Relaxed structures from a DFT study of an O vacancy near the interface of amorphous HfO2 on amorphous Al2O3

They can include metastable forms and reference structures, such as a clean host or a free molecule. Learned potentials proposed many of the starting structures, and made any amorphous part.

A periodic cell (Al52Hf40O157), relaxed in r2SCAN:
249
Lattice="11 0 0 0 11 0 0 0 23.3476" pbc="T T T"
Al 3.32 7.168 0.024
O 0.764 4.525 0.153
Hf 0.057 6.565 0.249
Hf 1.201 9.515 0.344
Hf 4.707 2.304 0.448
O 2.425 0.18 0.528
O 9.681 3.086 0.513
O 3.766 5.459 0.537
O 7.131 7.27 0.621
Hf 8.18 1.849 0.807
Hf 4.528 9.997 0.973
Hf 8.075 8.954 1.094
O 1.748 7.618 1.179
O 10.063 8.243 1.157
O 4.434 7.829 1.335
O 8.605 10.991 1.475
O 7.485 4.987 1.592
O 1.004 1.954 1.681
O 6.323 9.834 1.808
Hf 5.37 5.822 1.858
O 4.41 1.15 2.008
O 5.073 3.76 1.971
O 10.199 5.654 2.019
Hf 0.086 3.784 2.155
O 0.879 9.89 2.352
O 7.066 1.77 2.617
O 3.433 9.935 2.643
Hf 2.354 0.726 2.752
O 1.653 4.425 3.064
Hf 2.91 7.998 3.08
Hf 10.672 8.355 3.152
O 8.452 9.046 3.178
Hf 8.446 5.278 3.337
O 3.92 6.28 3.338
Hf 7.387 10.902 3.383
O 9.552 3.49 3.528
O 6.608 6.47 3.499
Hf 5.307 2.628 3.679
O 1.187 7.202 3.724
O 3.51 1.796 4.154
O 9.437 6.975 4.187
O 7.093 3.975 4.343
O 1.26 0.877 4.437
O 8.97 0.565 4.495
O 4.518 4.223 4.625
Hf 2.622 5.159 4.621
Hf 7.476 7.942 4.749
O 6.346 9.753 4.724
Hf 8.396 2.519 5.048
O 3.239 8.542 4.959
O 10.779 9.167 4.988
O 6.473 1.552 5.16
Hf 10.773 0.12 5.485
O 1.914 3.515 5.571
Hf 5.739 5.554 5.636
O 7.773 6.046 5.741
O 5.768 7.58 5.879
Hf 4.659 9.289 6.04
Hf 2.629 1.627 6.09
O 10.089 5.083 6.12
O 1.362 6.058 6.069
Hf 10.57 7.186 6.082
O 4.154 0.265 6.192
O 10.303 2.091 6.187
O 8.575 8.629 6.237
O 3.844 5.834 6.516
O 1.418 0.03 6.82
O 8.117 3.164 6.91
O 4.359 2.812 7.007
Hf 0.659 4.123 7.027
Hf 5.654 1.266 7.264
O 0.944 8.218 7.325
O 9.899 10.655 7.417
O 6.321 4.995 7.511
Hf 8.455 5.111 7.478
Hf 7.927 9.849 7.611
O 7.693 0.849 7.668
Hf 2.577 6.952 7.695
O 5.893 10.093 7.7
O 9.626 6.926 7.846
O 1.655 2.422 7.854
O 3.715 8.696 7.861
Hf 9.438 1.8 8.094
O 10.091 3.806 8.418
O 1.525 5.316 8.422
Hf 0.662 9.954 8.365
Hf 4.857 4.081 8.558
O 4.068 0.897 8.864
O 4.101 5.936 9.321
O 0.005 0.835 9.384
O 8.403 9.205 9.373
Hf 4.326 9.925 9.438
O 8.406 5.489 9.525
Hf 2.17 1.691 9.692
O 3.245 3.51 9.746
O 2.16 10.395 9.7
Hf 9.454 7.323 9.859
O 0.003 8.703 9.912
O 8.858 2.191 9.993
O 2.2 7.312 9.957
O 5.798 8.46 10.037
Hf 2.182 5.229 10.322
O 5.934 10.964 10.397
O 0.833 3.707 10.541
Hf 9.587 4.045 10.515
Hf 5.421 1.899 10.62
O 5.743 3.962 10.593
Hf 4.545 7.135 10.891
O 10.578 6.021 10.984
Hf 7.271 9.594 11.079
O 3.638 8.973 11.226
Hf 10.179 0.836 11.304
O 3.622 1.478 11.293
Hf 1.523 8.887 11.363
O 8.391 7.835 11.495
O 1.232 1.415 11.648
O 8.258 0.247 11.758
O 8.264 4.434 12.027
Al 6.522 4.653 11.993
O 3.218 5.936 12.018
O 6.143 6.425 11.989
O 10.149 2.709 12.113
O 10.957 10.091 12.099
Al 0.857 3.162 12.243
O 6.401 2.108 12.543
Al 2.695 1.187 12.779
Al 10.745 6.264 12.755
O 1.114 7.446 12.821
Al 7.469 7.276 12.957
O 6.812 9.049 12.988
O 0.651 4.773 13.082
O 2.099 10.416 13.223
Al 8.073 1.361 13.252
O 2.226 2.905 13.377
O 9.075 6.31 13.551
Al 2.742 6.593 13.634
O 4.202 0.633 13.669
O 9.798 0.733 13.657
O 6.566 4.568 13.808
Al 0.304 10.649 13.862
Al 8.356 4.537 13.954
O 3.538 8.183 13.985
Al 5.59 1.592 14.063
O 8.596 2.801 14.266
Al 3.559 10.002 14.268
O 6.97 0.501 14.435
O 4.355 5.858 14.48
Al 6.806 9.744 14.629
Al 1.509 4.079 14.68
O 6.74 7.248 14.724
O 0.849 1.182 14.871
Al 10.188 2.102 14.885
Al 4.893 7.523 15.013
Al 5.384 4.604 15.098
O 1.929 5.832 15.071
O 10.788 9.62 15.207
O 5.212 2.796 15.342
O 10.809 3.798 15.322
O 5.169 9.49 15.287
O 8.186 9.183 15.59
O 8.405 5.181 15.782
O 3.034 10.778 15.788
Al 8.18 7.301 15.873
Al 2.168 1.325 16.04
O 2.381 3.183 15.99
O 9.952 7.071 16.203
O 9.627 1.2 16.303
Al 9.3 10.401 16.337
Al 10.225 5.171 16.421
Al 0.035 8.442 16.502
O 4.291 7.344 16.676
Al 2.261 6.252 16.807
O 5.837 4.882 16.857
Al 4.327 10.3 16.999
Al 5.492 2.39 17.116
O 1.607 7.916 17.15
O 5.283 0.721 17.333
O 7.233 2.839 17.34
Al 7.619 4.645 17.313
O 0.707 5.498 17.342
O 7.342 7.179 17.474
Al 8.499 1.646 17.551
O 10.327 9.69 17.628
O 7.995 10.969 17.593
O 2.472 1.539 17.747
Al 2.531 3.379 17.778
Al 5.598 7.624 17.806
O 9.577 4.366 17.927
O 3.179 5.173 17.896
O 5.507 9.338 18.033
O 2.95 10.066 18.211
O 4.404 3.163 18.395
Al 4.896 4.977 18.436
Al 2.106 8.653 18.685
Al 6.854 10.259 18.691
O 1.162 3.542 18.947
Al 0.149 5.044 19.022
O 9.121 2.048 19.122
O 7.607 5.127 19.051
O 5.31 6.58 19.167
Al 10.684 10.376 19.23
Al 2.684 0.506 19.253
Al 8.001 6.979 19.254
O 9.723 6.877 19.497
O 7.647 8.872 19.501
O 0.852 0.631 19.561
Al 8.811 3.84 19.575
O 0.667 8.985 19.671
O 3.054 7.924 19.948
O 1.113 6.252 19.962
O 6.701 0.436 20.09
Al 0.999 2.307 20.199
O 2.753 1.997 20.284
O 5.356 4.439 20.264
Al 3.981 3.216 20.385
O 9.446 10.784 20.392
Al 8.263 1.284 20.528
O 10.258 4.231 20.541
Al 10.997 7.554 20.455
O 3.783 10.652 20.544
Al 2.689 6.316 20.779
O 7.835 3.048 20.856
Al 5.724 6.098 20.974
O 7.266 6.988 20.99
O 2.987 4.54 21.124
Al 3.984 8.896 21.142
Al 7.253 8.728 21.212
Al 5.287 0.321 21.259
O 5.071 2.253 21.423
O 5.668 9.384 21.549
Al 6.387 3.501 21.643
O 4.33 6.977 21.717
O 0.49 2.429 21.913
Al 9.545 10.638 22.139
O 0.067 8.091 22.166
O 8.481 1.025 22.309
Al 10.381 3.884 22.351
O 6.398 5.112 22.41
O 1.949 6.363 22.432
O 8.392 9.318 22.441
O 9.45 5.551 22.725
O 3.126 8.976 22.785
Al 2.517 4.578 22.902
O 0.083 10.964 22.889
O 5.185 0.41 23.04
O 2.84 2.816 23.236
Al 1.361 1.573 23.285
O 6.633 2.743 23.303
Al 7.782 5.741 23.331

A periodic cell (Al52Hf40O157, charge +1, net moment 1 μB), relaxed in r2SCAN:
249
Lattice="11 0 0 0 11 0 0 0 23.3476" pbc="T T T"
Al 3.306 7.158 0.032
O 0.745 4.517 0.146
Hf 0.045 6.555 0.234
Hf 4.695 2.304 0.437
Hf 1.179 9.498 0.352
O 2.409 0.166 0.545
O 9.666 3.082 0.515
O 3.753 5.453 0.545
O 7.093 7.253 0.639
Hf 8.166 1.837 0.808
Hf 4.506 9.993 0.972
O 10.045 8.239 1.146
Hf 8.053 8.94 1.09
O 1.713 7.596 1.21
O 4.41 7.833 1.343
O 8.581 10.976 1.486
O 7.488 4.981 1.598
O 0.978 1.94 1.677
Hf 5.372 5.84 1.849
O 6.306 9.826 1.8
O 4.402 1.158 2.006
O 5.07 3.768 1.97
O 10.203 5.667 2.035
Hf 0.052 3.768 2.124
O 0.882 9.843 2.375
O 7.066 1.767 2.636
Hf 2.355 0.727 2.74
O 3.436 9.938 2.667
O 1.653 4.386 3.018
Hf 2.88 8.011 3.094
Hf 10.649 8.294 3.133
O 8.438 9.018 3.175
Hf 8.432 5.277 3.347
O 3.889 6.293 3.322
Hf 7.366 10.879 3.369
O 9.538 3.486 3.525
O 6.597 6.45 3.506
Hf 5.309 2.65 3.661
O 1.172 7.155 3.79
O 3.515 1.807 4.15
O 9.43 6.968 4.207
O 1.26 0.873 4.422
O 7.072 3.955 4.36
O 8.955 0.528 4.488
Hf 2.6 5.129 4.53
O 4.505 4.259 4.624
O 6.306 9.716 4.695
Hf 7.48 7.925 4.759
Hf 8.418 2.49 5.024
O 3.241 8.516 4.987
O 10.786 9.129 4.985
O 6.465 1.529 5.162
Hf 10.768 0.093 5.462
O 1.914 3.516 5.557
Hf 5.793 5.498 5.677
O 7.804 6.01 5.724
O 5.738 7.514 5.88
Hf 2.603 1.621 6.049
Hf 4.682 9.267 6.032
O 10.307 2.049 6.142
O 10.227 5.131 6.117
O 1.547 6.077 6.115
Hf 10.743 7.199 6.062
O 4.149 0.261 6.206
O 8.509 8.68 6.241
O 1.422 0.036 6.782
O 8.196 3.195 6.868
O 3.994 5.62 6.858
O 4.421 2.833 6.995
Hf 0.761 4.173 7.073
Hf 5.665 1.271 7.16
O 1.036 8.241 7.355
O 9.924 10.67 7.42
Hf 8.561 5.139 7.459
O 6.447 4.956 7.563
Hf 7.954 9.89 7.633
O 7.7 0.901 7.668
O 5.917 10.126 7.679
O 1.714 2.435 7.849
Hf 2.662 6.979 7.796
O 9.703 6.983 7.805
O 3.78 8.712 7.89
Hf 9.476 1.819 8.062
O 10.159 3.815 8.396
Hf 0.713 10 8.373
Hf 4.774 4.291 8.455
O 1.537 5.379 8.498
O 4.221 1.024 8.915
O 0.034 0.871 9.38
O 4.109 6.029 9.395
O 8.443 9.214 9.381
Hf 4.385 10.001 9.437
O 8.496 5.526 9.499
O 2.24 10.506 9.639
Hf 2.194 1.775 9.722
O 3.29 3.588 9.752
Hf 9.524 7.353 9.836
O 0.057 8.758 9.919
O 8.876 2.225 9.964
O 2.234 7.369 10.021
O 5.815 8.515 10.056
O 5.983 0.006 10.43
Hf 2.17 5.27 10.407
O 0.897 3.66 10.531
O 5.815 3.966 10.501
Hf 9.619 4.054 10.5
Hf 5.435 1.935 10.66
O 10.67 6.023 10.957
Hf 4.54 7.233 10.955
Hf 7.316 9.605 11.083
O 3.656 9.08 11.235
Hf 10.199 0.853 11.299
O 3.647 1.547 11.332
Hf 1.544 8.93 11.414
O 8.45 7.838 11.485
O 1.254 1.407 11.664
O 8.283 0.276 11.75
Al 6.545 4.696 11.931
O 8.282 4.446 11.989
O 6.17 6.461 11.966
O 10.173 2.73 12.103
O 3.255 5.959 12.05
O 10.96 10.111 12.108
Al 0.881 3.157 12.254
O 6.378 2.094 12.536
Al 10.774 6.274 12.742
Al 2.705 1.19 12.804
O 1.131 7.47 12.826
Al 7.513 7.284 12.948
O 0.712 4.792 13.046
O 6.861 9.055 12.985
O 2.103 10.412 13.23
Al 8.085 1.359 13.254
O 2.239 2.904 13.395
O 9.106 6.296 13.527
O 4.208 0.628 13.679
O 9.808 0.75 13.656
Al 2.77 6.593 13.664
O 6.569 4.579 13.756
Al 8.359 4.545 13.934
Al 0.304 10.663 13.877
O 3.569 8.187 13.964
Al 5.593 1.588 14.079
O 8.595 2.81 14.246
Al 3.572 10 14.277
O 6.981 0.504 14.428
O 4.372 5.87 14.491
Al 6.822 9.747 14.629
Al 1.527 4.081 14.688
O 6.763 7.251 14.713
O 0.854 1.187 14.878
Al 10.189 2.114 14.886
Al 4.917 7.533 15.02
Al 5.412 4.614 15.079
O 1.937 5.835 15.08
O 10.786 9.627 15.211
O 5.226 2.813 15.328
O 10.813 3.815 15.291
O 5.183 9.491 15.279
O 8.189 9.19 15.603
O 8.4 5.183 15.767
O 3.031 10.769 15.792
Al 8.179 7.313 15.888
O 2.382 3.182 16.001
Al 2.169 1.32 16.053
O 9.95 7.074 16.199
O 9.62 1.211 16.3
Al 9.302 10.409 16.347
Al 10.219 5.176 16.412
Al 0.033 8.445 16.505
O 4.303 7.362 16.678
Al 2.251 6.251 16.82
O 5.84 4.883 16.85
Al 4.327 10.308 17.009
Al 5.49 2.407 17.109
O 1.605 7.917 17.153
O 5.274 0.739 17.297
O 7.232 2.842 17.338
Al 7.623 4.646 17.309
O 0.698 5.496 17.34
O 7.34 7.182 17.48
Al 8.496 1.651 17.555
O 10.329 9.693 17.632
O 8 10.972 17.605
O 2.468 1.538 17.758
Al 2.531 3.38 17.787
Al 5.598 7.638 17.82
O 9.566 4.364 17.914
O 3.177 5.181 17.904
O 5.512 9.354 18.04
O 2.952 10.068 18.219
O 4.402 3.169 18.395
Al 4.898 4.984 18.433
Al 2.104 8.655 18.688
Al 6.868 10.253 18.705
O 1.156 3.544 18.949
Al 0.14 5.046 19.021
O 9.114 2.049 19.129
O 7.601 5.123 19.051
O 5.311 6.585 19.174
Al 10.681 10.376 19.234
Al 2.677 0.505 19.262
Al 7.994 6.968 19.263
O 9.717 6.87 19.497
O 7.641 8.86 19.513
O 0.846 0.63 19.567
Al 8.803 3.838 19.574
O 0.664 8.985 19.674
O 1.106 6.25 19.965
O 3.048 7.921 19.953
O 6.696 0.432 20.099
Al 0.992 2.307 20.198
O 2.747 2 20.289
O 5.354 4.439 20.268
Al 3.976 3.219 20.385
O 9.439 10.78 20.395
Al 8.259 1.282 20.535
O 10.25 4.233 20.537
Al 10.991 7.553 20.45
O 3.769 10.649 20.559
Al 2.68 6.313 20.783
O 7.839 3.049 20.872
Al 5.711 6.096 20.983
O 7.259 6.976 21.007
O 2.982 4.539 21.132
Al 7.238 8.717 21.22
Al 3.969 8.892 21.152
Al 5.277 0.317 21.262
O 5.064 2.254 21.43
Al 6.381 3.5 21.645
O 5.654 9.378 21.562
O 4.317 6.975 21.728
O 0.471 2.419 21.911
Al 9.537 10.625 22.139
O 0.06 8.09 22.166
O 8.473 1.013 22.317
Al 10.364 3.875 22.339
O 6.374 5.105 22.425
O 1.935 6.359 22.44
O 8.38 9.307 22.445
O 9.433 5.543 22.729
O 3.099 8.965 22.797
Al 2.506 4.57 22.906
O 0.07 10.956 22.902
O 5.167 0.407 23.044
O 2.82 2.806 23.242
Al 1.341 1.558 23.281
O 6.626 2.737 23.309
Al 7.766 5.733 23.331

A periodic cell (Al52Hf40O157, charge -1, net moment 1 μB), relaxed in r2SCAN:
249
Lattice="11 0 0 0 11 0 0 0 23.3476" pbc="T T T"
O 0.766 4.522 0.144
Hf 0.047 6.565 0.206
Hf 4.709 2.297 0.442
Hf 1.307 9.448 0.431
O 9.701 3.073 0.528
O 3.767 5.45 0.513
O 7.173 7.275 0.582
O 2.491 0.173 0.654
Hf 8.201 1.845 0.832
Hf 4.417 9.988 1.031
Hf 8.069 8.96 1.096
O 1.738 7.484 1.16
O 10.119 8.286 1.154
O 4.417 7.841 1.318
O 8.633 10.996 1.502
O 7.478 4.985 1.596
O 1.009 1.944 1.714
O 6.326 9.849 1.778
Hf 5.295 5.838 1.909
O 5.08 3.79 1.952
O 10.192 5.68 2.027
O 4.454 1.254 2.067
Hf 0.092 3.785 2.147
O 1.067 9.706 2.491
O 7.113 1.795 2.664
Hf 2.434 0.755 2.828
O 3.642 10.07 2.918
Hf 2.835 8.147 2.992
O 1.661 4.409 3.054
Hf 10.676 8.237 3.157
O 8.433 9.018 3.173
Hf 8.428 5.272 3.323
O 3.859 6.363 3.306
Hf 7.361 10.885 3.355
O 9.548 3.492 3.522
O 6.593 6.475 3.513
Hf 5.304 2.683 3.676
O 1.198 7.11 3.732
O 3.503 1.884 4.197
O 9.406 6.955 4.218
O 7.09 3.988 4.35
O 8.941 0.538 4.508
O 1.258 0.889 4.459
O 4.502 4.313 4.57
Hf 2.562 5.288 4.569
O 6.332 9.765 4.726
Hf 7.449 7.949 4.756
Hf 8.384 2.505 5.025
O 3.162 8.497 4.985
O 10.769 9.135 4.976
O 6.433 1.589 5.188
Hf 10.759 0.097 5.474
O 1.903 3.593 5.576
Hf 5.703 5.583 5.652
O 7.732 6.079 5.788
O 5.726 7.607 5.873
Hf 4.589 9.311 5.979
Hf 2.594 1.689 6.097
O 10.066 5.109 6.133
O 1.328 6.105 6.101
Hf 10.531 7.217 6.11
O 4.104 0.292 6.192
O 10.279 2.076 6.165
O 8.557 8.643 6.243
O 3.819 5.843 6.541
O 1.389 0.057 6.837
O 8.116 3.172 6.892
O 4.327 2.837 7
Hf 0.652 4.176 7.026
Hf 5.63 1.283 7.23
O 0.907 8.245 7.351
O 9.873 10.663 7.414
O 6.298 4.99 7.524
Hf 8.428 5.115 7.481
Hf 7.888 9.865 7.606
O 7.668 0.864 7.667
Hf 2.56 6.984 7.686
O 5.856 10.119 7.685
O 3.688 8.726 7.848
O 1.629 2.461 7.861
O 9.591 6.942 7.866
Hf 9.419 1.814 8.07
O 10.077 3.815 8.416
O 1.501 5.359 8.442
Hf 0.638 9.98 8.37
Hf 4.823 4.097 8.551
O 4.041 0.924 8.871
O 4.079 5.953 9.329
O 10.991 0.853 9.383
O 8.381 9.222 9.37
Hf 4.309 9.946 9.414
O 8.392 5.494 9.535
Hf 2.152 1.708 9.689
O 2.143 10.409 9.708
O 3.221 3.529 9.758
Hf 9.443 7.339 9.865
O 10.987 8.716 9.926
O 8.844 2.198 9.986
O 2.203 7.34 9.986
O 5.78 8.473 10.026
Hf 2.163 5.247 10.33
O 5.921 10.98 10.385
O 0.815 3.716 10.542
Hf 9.575 4.05 10.502
Hf 5.402 1.914 10.605
O 5.726 3.973 10.593
Hf 4.519 7.16 10.889
O 10.573 6.033 10.984
Hf 7.248 9.605 11.071
O 3.636 9.005 11.231
Hf 10.163 0.843 11.296
O 3.607 1.498 11.296
Hf 1.518 8.905 11.364
O 8.375 7.85 11.497
O 1.216 1.421 11.648
O 8.246 0.252 11.756
O 8.253 4.443 12.023
Al 6.512 4.674 11.981
O 3.212 5.942 12.027
O 6.127 6.443 11.985
O 10.131 2.712 12.112
O 10.942 10.101 12.101
Al 0.839 3.167 12.24
O 6.391 2.108 12.537
Al 2.681 1.192 12.774
Al 10.739 6.274 12.754
O 1.108 7.454 12.83
Al 7.455 7.287 12.953
O 6.796 9.06 12.988
O 0.637 4.777 13.08
Al 8.06 1.368 13.245
O 2.089 10.418 13.214
O 2.21 2.909 13.373
O 9.066 6.319 13.548
Al 2.737 6.598 13.638
O 4.186 0.64 13.671
O 9.783 0.735 13.66
O 6.559 4.583 13.797
Al 8.348 4.541 13.94
Al 0.291 10.652 13.858
O 3.536 8.186 13.988
Al 5.58 1.595 14.056
O 8.585 2.805 14.264
Al 3.55 10.004 14.26
O 6.962 0.507 14.432
O 4.351 5.868 14.492
Al 6.807 9.752 14.628
Al 1.503 4.069 14.676
O 6.739 7.252 14.723
O 0.842 1.176 14.868
Al 10.175 2.098 14.883
Al 4.895 7.531 15.018
Al 5.388 4.614 15.094
O 1.924 5.82 15.066
O 10.786 9.618 15.204
O 5.21 2.811 15.324
O 10.804 3.788 15.31
O 5.17 9.495 15.285
O 8.187 9.183 15.585
O 8.402 5.179 15.774
O 3.022 10.756 15.782
Al 8.185 7.294 15.866
Al 2.166 1.308 16.036
O 2.374 3.17 15.987
O 9.958 7.064 16.192
O 9.619 1.195 16.302
Al 9.303 10.395 16.341
Al 10.215 5.154 16.412
Al 0.037 8.436 16.496
O 4.321 7.368 16.684
Al 2.235 6.224 16.804
O 5.851 4.874 16.851
Al 4.346 10.282 16.984
Al 5.49 2.39 17.095
O 1.61 7.897 17.131
O 5.263 0.728 17.274
O 7.232 2.82 17.338
Al 7.632 4.621 17.311
O 0.695 5.469 17.331
O 7.364 7.177 17.475
Al 8.5 1.632 17.562
O 10.337 9.684 17.628
O 8.002 10.954 17.601
O 2.474 1.521 17.74
Al 2.536 3.359 17.776
Al 5.625 7.629 17.814
O 9.567 4.321 17.901
O 3.185 5.165 17.876
O 5.548 9.347 18.045
O 2.97 10.046 18.193
O 4.405 3.155 18.375
Al 4.902 4.969 18.425
Al 2.133 8.628 18.664
Al 6.908 10.223 18.732
O 1.167 3.521 18.944
Al 0.149 5.028 19.018
O 7.626 5.106 19.048
O 9.136 2.02 19.129
Al 2.711 0.486 19.244
O 5.338 6.564 19.157
Al 8.033 6.951 19.249
Al 10.715 10.356 19.237
O 9.763 6.809 19.439
O 7.726 8.848 19.514
O 0.882 0.609 19.563
Al 8.824 3.813 19.575
O 0.691 8.952 19.647
O 1.152 6.231 19.916
O 3.095 7.895 19.907
O 6.747 0.413 20.114
Al 1.026 2.287 20.209
O 5.377 4.417 20.24
O 2.779 1.981 20.269
Al 4.008 3.196 20.376
Al 0.017 7.513 20.415
O 9.507 10.77 20.426
O 10.271 4.218 20.531
O 3.812 10.635 20.517
Al 8.311 1.254 20.56
Al 2.718 6.294 20.752
O 7.867 3.022 20.868
Al 5.753 6.074 20.963
O 7.296 6.969 20.977
O 3.008 4.515 21.106
Al 4.014 8.872 21.113
Al 7.302 8.708 21.229
Al 5.304 0.288 21.274
O 5.101 2.229 21.405
O 5.703 9.365 21.495
Al 6.411 3.471 21.641
O 4.355 6.951 21.694
O 0.503 2.413 21.917
O 0.004 8.023 22.112
Al 9.639 10.626 22.182
O 8.563 1.018 22.337
Al 10.386 3.864 22.352
O 6.417 5.083 22.385
O 1.957 6.343 22.382
O 8.427 9.337 22.45
O 9.434 5.497 22.724
O 3.112 8.942 22.705
Al 2.516 4.562 22.884
O 0.188 10.965 22.943
O 5.118 0.382 23.049
O 2.837 2.796 23.231
Al 1.352 1.523 23.326
O 6.647 2.706 23.302
Al 7.776 5.717 23.338
Al 3.319 7.15 23.343

A periodic cell (Al52Hf40O157, charge +2), relaxed in r2SCAN:
249
Lattice="11 0 0 0 11 0 0 0 23.3476" pbc="T T T"
Al 3.239 7.125 0.017
O 0.685 4.495 0.12
Hf 10.994 6.532 0.18
Hf 4.643 2.315 0.411
Hf 1.101 9.452 0.351
O 2.337 0.133 0.537
O 9.613 3.072 0.506
O 3.692 5.428 0.522
O 7.021 7.231 0.623
Hf 8.112 1.813 0.793
Hf 4.45 9.964 0.916
O 10.003 8.238 1.102
Hf 7.991 8.921 1.094
O 1.641 7.528 1.217
O 4.349 7.825 1.305
O 8.516 10.952 1.486
O 0.905 1.921 1.645
O 7.476 4.952 1.566
Hf 5.33 5.866 1.812
O 6.24 9.817 1.767
O 4.321 1.196 1.983
O 5.028 3.784 1.954
Hf 10.991 3.76 2.081
O 10.219 5.745 2.056
O 0.883 9.705 2.399
O 6.981 1.748 2.578
O 3.42 9.941 2.625
Hf 2.299 0.699 2.676
O 1.626 4.318 2.951
Hf 2.806 8.043 3.077
Hf 10.578 8.075 3.073
O 8.36 8.963 3.162
Hf 8.331 5.258 3.344
O 3.812 6.316 3.267
Hf 7.273 10.86 3.346
O 6.565 6.452 3.421
O 9.487 3.484 3.507
Hf 5.251 2.662 3.611
O 1.159 7.048 3.87
O 3.455 1.756 4.132
O 9.348 6.914 4.227
O 1.132 0.84 4.328
O 6.995 3.906 4.345
O 8.896 0.499 4.421
Hf 2.543 5.133 4.431
O 4.429 4.271 4.629
Hf 7.384 7.864 4.75
O 6.194 9.666 4.651
O 10.749 9.019 4.931
O 6.457 1.445 5.042
Hf 8.407 2.467 4.983
O 3.183 8.624 4.955
Hf 10.653 10.976 5.38
O 1.888 3.516 5.532
O 7.744 5.929 5.693
O 5.617 7.412 5.837
Hf 2.402 1.532 5.885
Hf 5.769 5.325 5.855
Hf 4.663 9.237 6.017
O 10.253 1.968 6.079
O 10.337 5.183 6.144
Hf 10.903 7.212 6.054
O 1.69 6.084 6.17
O 8.363 8.748 6.198
O 4.08 0.362 6.316
O 1.335 10.963 6.634
O 8.212 3.265 6.819
Hf 5.726 1.315 7.029
O 5.178 3.208 7.036
Hf 0.862 4.236 7.112
O 4.04 5.594 7.073
Hf 8.628 5.202 7.45
O 1.101 8.263 7.396
O 9.934 10.648 7.413
O 7.705 0.923 7.603
Hf 7.972 9.894 7.655
O 5.931 10.131 7.664
O 1.819 2.418 7.786
O 6.573 5.253 7.814
O 9.717 7.079 7.762
Hf 2.729 6.994 7.889
O 3.809 8.731 7.917
Hf 9.494 1.838 8.008
O 10.23 3.789 8.364
Hf 0.794 10.081 8.354
Hf 4.907 4.458 8.647
O 1.502 5.473 8.584
O 4.776 1.32 8.924
O 2.451 10.846 9.3
O 0.035 0.911 9.362
O 8.492 9.214 9.407
Hf 4.483 10.125 9.364
O 8.646 5.561 9.508
O 4.14 6.159 9.512
Hf 2.165 1.933 9.729
O 3.27 3.715 9.742
Hf 9.624 7.387 9.819
O 8.832 2.256 9.91
O 0.155 8.866 9.936
O 5.796 8.557 10.087
O 2.247 7.406 10.172
O 0.9 3.62 10.536
O 5.897 3.893 10.502
Hf 9.633 4.028 10.481
Hf 2.11 5.327 10.508
O 5.96 10.954 10.624
Hf 5.504 1.875 10.842
O 10.784 6.043 10.964
Hf 4.471 7.382 11.056
O 3.576 9.266 11.143
Hf 7.36 9.562 11.101
Hf 10.202 0.815 11.29
O 3.647 1.594 11.299
O 8.519 7.802 11.479
Hf 1.526 8.909 11.545
O 1.261 1.363 11.654
O 8.292 0.277 11.752
Al 6.572 4.746 11.925
O 8.3 4.445 11.974
O 6.175 6.492 11.955
O 10.164 2.685 12.082
O 3.28 5.926 12.094
O 10.938 10.096 12.162
Al 0.867 3.108 12.27
O 6.419 2.07 12.651
Al 2.717 1.163 12.786
Al 10.784 6.246 12.762
Al 7.555 7.261 12.946
O 1.132 7.45 12.908
O 0.733 4.759 13.025
O 6.934 9.028 12.999
Al 8.104 1.331 13.297
O 2.102 10.393 13.251
O 2.233 2.857 13.398
O 9.125 6.262 13.531
O 4.237 0.604 13.636
O 9.808 0.741 13.682
O 6.574 4.581 13.739
Al 2.812 6.546 13.7
O 3.645 8.164 13.838
Al 8.362 4.526 13.942
Al 0.291 10.664 13.922
Al 5.611 1.532 14.168
O 8.605 2.799 14.262
Al 3.605 9.984 14.261
O 7.011 0.459 14.477
O 4.386 5.859 14.51
Al 6.846 9.703 14.646
Al 1.534 4.05 14.695
O 6.781 7.234 14.71
O 0.844 1.172 14.906
Al 10.186 2.1 14.92
Al 4.949 7.522 15.006
Al 5.429 4.599 15.083
O 1.945 5.801 15.085
O 5.188 9.463 15.245
O 10.775 9.612 15.23
O 5.227 2.808 15.338
O 10.815 3.805 15.283
O 8.192 9.158 15.638
O 8.384 5.163 15.768
O 3.046 10.756 15.767
Al 8.172 7.291 15.912
O 2.389 3.158 16
Al 2.174 1.299 16.059
O 9.941 7.046 16.198
O 9.607 1.195 16.324
Al 10.203 5.157 16.41
Al 9.286 10.392 16.374
Al 0.011 8.422 16.515
O 4.3 7.373 16.654
Al 2.227 6.227 16.829
O 5.83 4.865 16.857
Al 4.308 10.3 17.015
Al 5.476 2.408 17.123
O 1.59 7.896 17.143
O 5.257 0.736 17.238
Al 7.612 4.632 17.318
O 0.681 5.469 17.334
O 7.218 2.828 17.351
O 7.318 7.162 17.488
Al 8.476 1.634 17.571
O 10.304 9.66 17.646
O 7.984 10.954 17.625
O 2.456 1.518 17.76
Al 2.517 3.361 17.788
Al 5.579 7.633 17.819
O 9.542 4.348 17.91
O 3.163 5.169 17.907
O 5.497 9.353 18.03
O 2.927 10.057 18.203
O 4.377 3.152 18.397
Al 4.884 4.973 18.438
Al 2.084 8.642 18.676
Al 6.856 10.227 18.721
O 1.13 3.522 18.936
Al 0.118 5.021 19.013
O 9.094 2.036 19.142
O 7.577 5.104 19.058
O 5.294 6.579 19.171
Al 10.654 10.355 19.241
Al 2.642 0.485 19.264
Al 7.953 6.947 19.281
O 9.678 6.87 19.491
O 7.585 8.827 19.537
O 0.814 0.613 19.555
Al 8.777 3.824 19.578
O 0.653 8.974 19.671
O 1.075 6.241 19.937
O 3.028 7.898 19.928
O 6.661 0.414 20.098
Al 0.955 2.287 20.186
O 2.71 1.981 20.289
O 5.319 4.428 20.256
Al 3.938 3.203 20.372
Al 10.962 7.543 20.428
O 9.402 10.754 20.391
Al 8.228 1.265 20.538
O 10.226 4.231 20.525
O 3.734 10.625 20.547
Al 2.643 6.294 20.76
O 7.82 3.039 20.882
Al 5.662 6.079 20.988
O 7.221 6.944 21.031
O 2.942 4.522 21.112
Al 3.919 8.87 21.148
Al 7.18 8.686 21.244
Al 5.235 0.308 21.254
O 5.032 2.24 21.404
Al 6.346 3.484 21.631
O 5.599 9.359 21.595
O 4.266 6.959 21.721
O 0.405 2.389 21.889
O 0.018 8.083 22.143
Al 9.487 10.592 22.136
O 8.426 0.982 22.312
Al 10.306 3.847 22.319
O 6.304 5.081 22.427
O 1.878 6.336 22.41
O 8.332 9.28 22.447
O 9.379 5.518 22.716
O 3.013 8.933 22.779
Al 2.452 4.545 22.883
O 0.013 10.932 22.909
O 5.098 0.413 23.029
O 2.758 2.779 23.212
Al 1.273 1.524 23.254
O 6.582 2.719 23.289
Al 7.709 5.721 23.304
